Simulation summary

gaseous BF2Br, name: bromodifluoroborane / ωB97X-D3(BJ) / distance between the central B atom and a coordinating F atom: 1.315 Å / internuclear separation R(B–Br): 1.904 Å / Br-B-F bond angle: 120 ° / θ(F–B–F): 119 °